DFT results

non-crystalline Ga$_2$O$_3$, Ga atom (bonded to 5 O; 3.69 Å from the defect) at an O vacancy holding one H (charge -1; as H on metal; the missing O was bonded to 3 Ga; nearest metals Ga at 1.4 Å, Ga at 1.7 Å, Ga at 2.1 Å, Ga at 3.1 Å and Ga at 3.5 Å) | r²SCAN (remark: such values missed their lab check; a learned potential made the glass; metals trap two of the electrons; the sign means little, as η is near 1) | ⁷¹Ga QCC (C_Q): -18.7 MHz | EFG asymmetry parameter η: 0.96
HCOO adsorbed on Ru(0001) precovered with 1.3 dmbd per nm², 1.59 nm² cell, dmbd: 2,3-dimethylbutadiene | rev-vdW-DF2 (remark: this method missed its lab check on clean surfaces) | formation energy referenced to gas-phase H$_2$O, CH$_4$ and H$_2$: 0.60 eV
(111) face of bare iridium, ordered monolayer of the sulfonic acid C8H18O3S (R-SO3H → RSO3* + ½ H2, R = octyl), 4.49 × 10¹⁴ molecules/cm², 2 per cell | r2SCAN+rVV10 on rev-vdW-DF2 geometries (remark: not checked against measurements) | substrate work function before coating: 5.64 eV
single H substituting for one O in amorphous In–Sn oxide of composition In:Sn = 9:1, E$_F$ at the conduction band edge, referenced to half the total energies of O$_2$ and H$_2$ | r²SCAN (remark: a learned potential made the glass; not checked against measurements; some of its traps are shallow in r2SCAN, and may ionise in a larger cell; at some sites another trap is over 1 eV lower) | root-mean-square deviation of the formation energy from its site average, charge -1: 1.14 eV
C11b-MoSi$_2$ (103)[010] STGB with interstitial B, areal solute density 1/0.99 nm⁻² | r²SCAN (remark: not checked against measurements) | ΔE$_{seg}$ for the preferred segregation site, vs an interstitial site in bulk MoSi$_2$ (<0 = bound): -0.52 eV
quartz (silicon(IV) oxide) in P3$_2$21, no. 154, substitutional Zr impurity at the Si site paired with a substitutional Al impurity at the Si site, charge 0, spin 1/2, about C1 symmetry, nucleus: Si with 4 O at 1.60 to 1.62 Å, 4.78 Å from the atom with the most spin | r2SCAN on HSE06 geometries (remark: HSE06, which gave the structure, may spread the hole too far; the isotropic part lacks core polarization) | Fermi-contact hyperfine coupling a for silicon-29: 1.02 MHz | b(²⁹Si) (A∥ = a + 2b): -0.12 MHz
one additional Ar atom incorporated in an amorphous Ti$_{35}$Si$_{22}$N$_{43}$ matrix, in one cell, at the most stable site, with nearby atoms Ti 2.83, N 2.90, N 2.91, N 3.03, Ti 3.15, N 3.21, Si 3.25, Ti 3.46 Å away, without zero-point energy | RPBE on rescaled r2SCAN geometries (remark: not checked against measurements; a learned potential made the glass) | solution energy at the most stable site per atom, from Ar gas: 1.34 eV
m-HfO$_2$(010) between Mo(110) electrodes, Mo atom (bonded to 1 O at 2.23 Å, 9 Mo at 2.65 to 3.32 Å and 1 Al at 2.71 Å; bonded to the added Al; in the electrode's outer plane) at Al on Mo's site (in the electrode's outer plane) in a stack | PBEsol ΔSCF on r2SCAN geometries (remark: atoms' shifts narrowly missed their lab check; one small model of the interface) | Mo 3d5/2 XPS peak position in binding energy (E$_F$ = 0, calibrated to one measured peak): 228.11 eV | ΔE$_B$(Mo 3d) relative to the electrode-interior average without the defect: -0.07 eV | Mo 3d core-level shift in the initial-state approximation, relative to the average for atoms inside the electrode in the absence of the defect: 0.04 eV | final-state (FS) part of the molybdenum 3d photoemission shift from the average line inside the electrode before the defect is introduced: -0.11 eV
rutile titanium(IV) oxide in P4$_2$/mnm, no. 136, substitutional Tc impurity at the Ti site, charge -2, spin 3/2, about Cs symmetry, nucleus: O with 3 Ti at 1.87 to 2.03 Å, 4.58 Å from the atom with the most spin | HSE06 (remark: this charge is never the stable one; the sign means little, as η is near 1) | ¹⁷O C$_Q$: 1.22 MHz | EFG asymmetry parameter η: 0.99
Si0.5Ge0.5(100)-(2×1), with one Cl on each dimer atom, etch step H(g) → H (on the site's neighbour Ge), with the surface's Si-Ge parted (the first reaction of H• near the Si-Ge back bond of (*Ge)2SiCl2; once the site has reacted with 1 Cl2), near the site: one Ge that starts bonded to Si at 2.37, Si at 2.39, Si at 2.42 and Ge at 2.47 Å, 1.22 nm² cell | transition-state theory on HSE06-D3(BJ)//r2SCAN+rVV10 with a ωB97M-V cluster correction (remark: r2SCAN+rVV10 missed its lab check on barriers; another bond may react more easily; includes the strain of a crowded layer; one random arrangement of the alloy; semilocal DFT tends to lower or remove radicals' barriers; the saddle may be that of another motion) | log10 reaction rate (s⁻¹ per free site, from gas, 1 Torr, 25 °C): 2.8 | log10 reaction rate (s⁻¹ per free site, from gas, 1 Torr, 250 °C): 3.8 | log10 reaction rate (s⁻¹ per free site, from gas, 1 Torr, 600 °C): 4.4
gas-phase dissociative electron attachment e⁻ + Si(OMe)3(dmae) → Si(OMe)2(dmae) + OCH3⁻, dmae: 2-dimethylaminoethoxo | r2SCAN-D4//ωB97X-D3(BJ) (remark: not checked against measurements) | reaction threshold energy from thermochemistry at 0 K: 3.36 eV
fluorinated α-Al$_2$O$_3$ (0001) surface bearing 15.3 bridging F atoms/nm², recoil ejection of O from the surface, θ = 50° from the outward normal, φ random over open azimuths, O with 4 O-Al surface bonds sitting 2.07 Å beneath the highest atom, 1.37 nm² cell, T = 0 K | RPBE on r2SCAN geometries (remark: not checked against measurements) | energy to remove a neutral O atom to infinity without relaxation: 9.33 eV
reaction RhCp(CO)2* → Rh(CO)2* + (Cp)* on Rh(111) precovered with 5.7 CO per nm², surface cell area 1.57 nm² | rev-vdW-DF2 (remark: this method missed its lab check on clean surfaces' barriers; DFT didn't follow the whole path) | E$_a$ from the adsorbed reactant: 0.70 eV | E$_{TS}$ relative to the gas-phase reactant: -2.69 eV
amorphous In-Zn-O with In:Zn = 1:5, Zn atom (neighbours O at 1.97, 1.97, 1.99 and 2.04 Å; nearest metal Zn at 2.93 Å; 4.66 Å from the defect) at an O vacancy with one H 2.1 Å away (charge 0; as H on metal; the missing O was bonded to 4 Zn; the metals nearest to the vacant site are Zn at 1.9 Å, Zn at 2.0 Å, Zn at 2.1 Å, Zn at 2.4 Å and Zn at 2.7 Å) | LAK on r2SCAN geometries (remark: not checked against measurements; a learned potential made the glass; it may ionize in a larger cell; the isotropic part lacks core polarization; this form is never the stable one in HSE06) | ⁶⁷Zn isotropic hyperfine parameter A$_{iso}$: 15.0 MHz | zinc-67 principal hyperfine parameter A of smallest magnitude: 14.6 MHz | intermediate-magnitude ⁶⁷Zn A-tensor principal component: 14.7 MHz | largest-magnitude ⁶⁷Zn A-tensor principal component: 15.6 MHz
gas-phase conversion of Rh(OH)Cl$_2$ to Rh(OH)$_2$Cl via protonolysis by H$_2$O with release of HCl | ωB97X-D3(BJ) (remark: a ground state's spin is unsure) | distance between the Rh and Cl atoms of the reacting bond in the first reactant: 2.17 Å | Mayer bond order in reactant 1 of the Rh–Cl bond involved in the reaction: 1.04 | q(Rh) (Hirshfeld, reactant 1): 0.50 e
bixbyite (Ia-3) Y$_2$O$_3$ with a hydroxylated (111) face carrying bridging OH at an areal density of 3.1 nm⁻², F atom (in C2F3O2; bonded to C; one of 2 alike) of the adsorbed product of the step OH* + CF3COOH → O2CCF3* + H2O, adsorbed at a surface density of 0.52 × 10¹⁴ per cm² | r2SCAN ΔSCF on r2SCAN+rVV10 geometries (remark: not checked against measurements; the product may have lower forms) | F 1s binding energy minus that of F bonded to C in gaseous CF$_3$COOH: -1.34 eV | initial-state contribution to the fluorine 1s chemical shift from fluorine bonded to carbon in CF$_3$COOH vapour: -0.28 eV | final-state term of ΔBE(F 1s) vs. gas-phase CF$_3$COOH (reference F bonded to C): -1.06 eV
amorphous Ga-Zn-O with Ga:Zn = 5:1, O atom (bonded to 3 Ga at 1.80 to 2.05 Å), quenched, defect-free, sample ID 3 | LAK on r2SCAN geometries (remark: such values missed their lab check; a learned potential made the glass) | electric quadrupole coupling constant C_Q of the O-17 nucleus: 4.27 MHz
hydroxylated monoclinic ZrO2(001), with 7.5 bridging OH per nm², band of the Mo-O stretch of O bonded to Mo and Zr (one mode per cell) at the reacting site after the step O-H* + MoO2Cl2 → O-MoO2Cl* + HCl, 1.1 nm² cell | r2SCAN+rVV10 (remark: such values missed their lab check in r2SCAN+rVV10; the product may have lower forms) | harmonic wavenumber: 879 1/cm | harmonic wavenumber ν̃ of the deuterated analogue (D instead of H): 879 1/cm
zircon-type hafnium(IV) silicate, substitutional N impurity at the O site, N↑ − N↓ equivalent to 1 μB at q = +4 and 2 μB at q = +3 | HISS (remark: it has rearranged away from the named sites; the same atoms are lower as another defect; one charge is never the lowest (negative U); the spin is unsure; such values missed their lab check) | reorganization energy in charge state +3, from the optimized geometry of charge state +4: 0.57 eV
platinum (Pt) in Fm$\bar{3}$m, no. 225, Be on Pt's site at the coherent twin boundary on (111) | r²SCAN (remark: this method missed its lab check) | Δγ per 1% of sites (dilute random solution estimate): -1.1 mJ/m²
silicon-doped AlAs (F-43m) with a dopant concentration of 3.4×10²⁰ atoms/cm³ (1.56% of the aluminum replaced), neutral dopants on a regular lattice, r2SCAN cell of the dopant-free crystal, SOC off | TASK on r2SCAN geometries (remark: the same calculation in HSE06 missed its lab check) | Fermi energy referenced to the VBM: 2.610 eV | electron effective mass from the plasma frequency: 0.387 m₀ | Drude plasma frequency: 1.10 eV
a-InGaZnO (In:Ga:Zn = 2:3:1), Zn atom (bonded to 4 O; 3.57 Å from the defect) at an O vacancy holding two H (charge +2; as one H on metal and a hydroxyl; the missing O was bonded to 1 In and 2 Ga; nearest metals Ga at 1.9 Å, In at 1.9 Å, Ga at 3.1 Å, Ga at 3.2 Å and Ga at 3.6 Å) | r²SCAN (remark: such values missed their lab check; a learned potential made the glass; includes a lasting rearrangement of the glass) | C_Q (e²qQ/h) of ⁶⁷Zn: 20.8 MHz | EFG asymmetry parameter η: 0.36
a-InGaZnO (In:Ga:Zn = 1:3:6), H atom (neighbours Ga at 1.64 Å (which has 4 O), Zn at 1.78 Å (4 O); nearest O at 2.44 and 2.47 Å) at an O vacancy holding one H (charge 0; as H on metal; the missing O was bonded to 1 Ga and 3 Zn; nearest metals Zn at 1.5 Å, Ga at 2.0 Å, Zn at 2.5 Å, Ga at 3.1 Å and Zn at 3.1 Å) | r²SCAN (remark: not checked against measurements; a learned potential made the glass; this form is never the stable one in HSE06) | isotropic ¹H HFCC: 17.1 MHz | smallest-magnitude principal value of the ¹H hyperfine tensor: 15.4 MHz | principal ¹H hyperfine coupling constant of intermediate magnitude: 16.1 MHz | ¹H HFCC (largest-magnitude principal component): 19.8 MHz
clean (110) surface of tungsten, Cl atom (in BCl2; bonded to B, and to W of the surface) of the adsorbed product of the step BCl3 → BCl2* + Cl*, adsorbed at a surface density of 0.88 × 10¹⁴ per cm² | r2SCAN+rVV10 (remark: the product may have lower forms) | d(Cl–B): 1.86 Å | Cl–W bond length to the surface: 2.68 Å | height z (z = 0 at the top heavy atom of the adsorbate-free surface): 2.7 Å